Simulation summary

r2SCAN predicts that a Zn atom (bonded to 3 O and 1 H; to 4 O without the defect; 1.71 Å from the defect) at an O vacancy holding one H (charge +1; as H on metal; the missing O was bonded to 1 In and 3 Zn; nearest metals Zn at 1.7 Å, Zn at 2.0 Å, Zn at 2.3 Å, In at 2.8 Å and In at 3.1 Å) in indium zinc oxide (amorphous, 1 In per 2 Zn) (remark: such values missed their lab check; a learned potential made the glass; includes a lasting rearrangement of the glass) has a zinc-67 quadrupolar coupling C_Q of 14.3 MHz and an EFG tensor asymmetry of 0.75.
r2SCAN gives a Zn atom (bonded to 4 O; 3.33 Å from the defect) at an O vacancy holding two H (charge 0; as two H on metals; the missing O was bonded to 4 In; nearest metals In at 2.2 Å, In at 2.3 Å, In at 2.4 Å, In at 2.8 Å and Zn at 3.0 Å) in amorphous In-Ga-Zn oxide (In:Ga:Zn = 2:1:3) (remark: such values missed their lab check; a learned potential made the glass) a zinc-67 quadrupolar coupling C_Q of 19.1 MHz and an EFG tensor asymmetry of 0.75.
HSE06 on r²SCAN geometries gives a Zn atom (with a share of the trapped electrons; neighbours O at 1.85 and 2.19 Å; nearest metal Ga at 2.41 Å; 3.82 Å from the defect) at interstitial H (charge -1; as a hydroxyl; nearest metals Zn at 2.4 Å, Ga at 2.5 Å, Ga at 2.6 Å, Zn at 2.7 Å and Ga at 3.0 Å) in amorphous Ga-Zn oxide (Ga:Zn = 1:1) (remark: such values missed their lab check; a learned potential made the glass; metals trap two of the electrons; includes a lasting rearrangement of the glass) a zinc-67 quadrupolar coupling C_Q of -46.9 MHz and an EFG tensor asymmetry of 0.77.
r2SCAN gives a Zn atom (bonded to 4 O; to 5 O without the defect; 2.14 Å from the defect) at an O vacancy (charge +2; the missing O was bonded to 1 Ga and 3 Zn; nearest metals Ga at 2.0 Å, Zn at 2.1 Å, Zn at 2.7 Å, Zn at 2.8 Å and Ga at 3.4 Å) in a-InGaZnO (In:Ga:Zn = 1:3:6) (remark: such values missed their lab check; a learned potential made the glass; the sign means little, as η is near 1) a zinc-67 quadrupolar coupling C_Q of 36.3 MHz and an EFG tensor asymmetry of 0.98.
r2SCAN predicts that a Zn atom (bonded to 4 O; to 3 O without the defect; 3.71 Å from the defect) at an O vacancy (charge 0; the missing O was bonded to 2 Ga and 1 Zn; nearest metals Ga at 1.6 Å, Zn at 1.8 Å, Ga at 2.3 Å, Ga at 2.5 Å and Zn at 3.4 Å) in amorphous Ga-Zn oxide (Ga:Zn = 2:1) (remark: such values missed their lab check; a learned potential made the glass) has a zinc-67 quadrupolar coupling C_Q of 30.5 MHz and an EFG tensor asymmetry of 0.66.
LAK on r²SCAN geometries gives a Zn atom (bonded to 3 O; to 4 O without the defect; 2.35 Å from the defect) at an O vacancy (charge 0; the missing O was bonded to 1 In and 3 Zn; nearest metals In at 1.9 Å, Zn at 2.0 Å, Zn at 2.3 Å, Zn at 2.4 Å and In at 2.9 Å) in indium zinc oxide (amorphous, 1 In per 1 Zn) (remark: such values missed their lab check; a learned potential made the glass; it may ionize in a larger cell) a zinc-67 quadrupolar coupling C_Q of 46.5 MHz.
LAK on r²SCAN geometries predicts that a Zn atom (bonded to 5 O; 3.58 Å from the defect) at an O vacancy holding one H (charge +1; as H on metal; the missing O was bonded to 1 Ga and 3 Zn; nearest metals Ga at 1.8 Å, Zn at 2.3 Å, Zn at 2.4 Å, Zn at 2.5 Å and Zn at 3.6 Å) in gallium zinc oxide (amorphous, 1 Ga per 2 Zn) (remark: such values missed their lab check; a learned potential made the glass) has a zinc-67 quadrupolar coupling C_Q of 13.8 MHz.
r²SCAN with semicore states predicts that a Zn atom (bonded to 4 O at 1.91 to 2.01 Å) in amorphous Ga-Zn oxide (Ga:Zn = 1:5) (defect-free, quenched sample 6) (remark: such values missed their lab check; a learned potential made the glass) has a zinc-67 quadrupolar coupling C_Q of 10.1 MHz.
HSE06 on r²SCAN geometries predicts that a Zn atom (bonded to 5 O; 2.41 Å from the defect) at an O vacancy (charge +2; the missing O was bonded to 1 In, 2 Ga and 1 Zn; nearest metals Zn at 2.4 Å, Ga at 2.5 Å, In at 2.8 Å, Ga at 2.9 Å and Ga at 3.5 Å) in amorphous In-Ga-Zn oxide (In:Ga:Zn = 3:2:1) (remark: such values missed their lab check; a learned potential made the glass) has a zinc-67 quadrupolar coupling C_Q of 24.6 MHz.
r2SCAN predicts that a Zn atom (bonded to 3 O and 1 H; to 4 O without the defect; 1.75 Å from the defect) at interstitial H (charge -1; as H on metal; nearest metals Zn at 1.7 Å, Zn at 1.7 Å, Zn at 1.7 Å, Zn at 3.3 Å and Zn at 3.4 Å) in indium zinc oxide (amorphous, 1 In per 5 Zn) (remark: such values missed their lab check; a learned potential made the glass; usually not the lowest form at this charge; the sign means little, as η is near 1) has a zinc-67 quadrupolar coupling C_Q of -19.2 MHz and an EFG tensor asymmetry of 0.94.
r2SCAN gives a Zn atom (bonded to 4 O; 3.71 Å from the defect) at an O vacancy with one H 3.2 Å away (charge -1; as H on metal; the missing O was bonded to 4 Zn; the metals nearest to the vacant site are Zn at 1.5 Å, Zn at 1.6 Å, Zn at 2.0 Å, Zn at 2.7 Å and Zn at 3.2 Å) in indium zinc oxide (amorphous, 1 In per 3 Zn) (remark: such values missed their lab check; a learned potential made the glass; it may ionize in a larger cell; metals trap two of the electrons, and in HSE06 such forms are almost never as stable as charge +1) a zinc-67 quadrupolar coupling C_Q of -15.6 MHz and an EFG tensor asymmetry of 0.59.
r2SCAN gives a Zn atom (bonded to 4 O; 3.73 Å from the defect) at interstitial H (charge -1; as a hydroxyl; nearest metals Ga at 2.4 Å, Ga at 2.4 Å, In at 3.0 Å, In at 3.0 Å and Zn at 3.3 Å) in a-InGaZnO (In:Ga:Zn = 3:1:1) (remark: such values missed their lab check; a learned potential made the glass; metals trap two of the electrons, and in HSE06 such forms are almost never as stable as charge +1; includes a lasting rearrangement of the glass) a zinc-67 quadrupolar coupling C_Q of -12.9 MHz and an EFG tensor asymmetry of 0.58.
r2SCAN predicts that a Zn atom (bonded to 4 O; 3.52 Å from the defect) at an O vacancy holding two H (charge 0; as two H on metals; the missing O was bonded to 1 In, 1 Ga and 2 Zn; nearest metals In at 2.1 Å, Zn at 2.1 Å, Zn at 2.1 Å, Ga at 2.5 Å and Zn at 3.4 Å) in a-InGaZnO (In:Ga:Zn = 1:1:2) (remark: such values missed their lab check; a learned potential made the glass; the sign means little, as η is near 1) has a zinc-67 quadrupolar coupling C_Q of -18.6 MHz and an EFG tensor asymmetry of 0.93.
LAK on r²SCAN geometries predicts that a Zn atom (bonded to 4 O; 3.98 Å from the defect) at an O vacancy (charge +2; the missing O was bonded to 1 In, 1 Ga and 1 Zn; nearest metals Ga at 1.9 Å, Zn at 2.0 Å, In at 2.6 Å, Ga at 3.3 Å and Ga at 3.3 Å) in amorphous In-Ga-Zn oxide (In:Ga:Zn = 2:1:2) (remark: such values missed their lab check; a learned potential made the glass; includes a lasting rearrangement of the glass) has a zinc-67 quadrupolar coupling C_Q of 18.0 MHz.
HSE06 on r²SCAN geometries gives a Zn atom (bonded to 4 O; 2.71 Å from the defect) at an O vacancy with one H 2.2 Å away (charge -1; as H on metal; the missing O was bonded to 1 Ga and 2 Zn; the metals nearest to the vacant site are Zn at 1.6 Å, Ga at 1.7 Å, Zn at 1.7 Å, Zn at 2.7 Å and Zn at 3.3 Å) in InGaZnO₄ (amorphous) (remark: such values missed their lab check; a learned potential made the glass; it may ionize in a larger cell; metals trap two of the electrons, and in HSE06 such forms are almost never as stable as charge +1) a zinc-67 quadrupolar coupling C_Q of 13.0 MHz.